Simulation summary

wurtzite GaN, vacancy on the Ga sublattice complexed with a vacancy on the N sublattice, charge -1, spin 1/2, about C1 symmetry, nucleus: Ga with 4 N at 1.92 to 1.96 Å, 1.92 Å from the atom with the most spin, the lower in isotropic coupling's size of 2 such by PBEsol on HSE06 geometries => C_Q(⁶⁹Ga) 13.1 MHz, ∫(ρ↑ − ρ↓) dV over the atom's Voronoi cell -0.003 electrons
monoclinic Ga₂O₃, substitutional Ge on the Ga site complexed with a vacancy on the Ga sublattice, charge 0, spin 1, on the Ga site with 4 O at a mean 1.84 Å and the Ga site with 4 O at a mean 1.84 Å, about C2h symmetry, nucleus: Ga with 6 O at 1.92 to 2.08 Å, 1.98 Å from the atom with the most spin, mean of 4 alike by DD-PBE0 on HSE06 geometries => C_Q(⁶⁹Ga) 11.6 MHz, ∫(ρ↑ − ρ↓) dV over the atom's Voronoi cell -0.006 electrons
monoclinic InGaZnO₄ [P2/m, monoclinic], substitutional Hf on the In site complexed with a vacancy on the Zn sublattice, Ga and Zn ordered in rows, charge 0, spin 1/2, on the In site with 6 O at a mean 2.19 Å, about C1 symmetry, nucleus: Ga with 5 O at 1.87 to 2.18 Å, 1.89 Å from the atom with the most spin by r2SCAN on HSE06 geometries (remark: this charge is never the stable one) => C_Q(⁶⁹Ga) -9.22 MHz, ∫(ρ↑ − ρ↓) dV over the atom's Voronoi cell -0.010 electrons